DFT results

formula  symmetry  functional  imaginary dielectric function ε2 (interband only) at 0.5 eV  imaginary dielectric function ε2 (interband only) at 0.75 eV  imaginary dielectric function ε2 (interband only) at 1 eV  imaginary dielectric function ε2 (interband only) at 1.25 eV  imaginary dielectric function ε2 (interband only) at 1.5 eV  imaginary dielectric function ε2 (interband only) at 2 eV
Mg1 Rh1 Sr1  Pnma, no. 62  DFT (r2SCAN)  59  32  25  27  22  16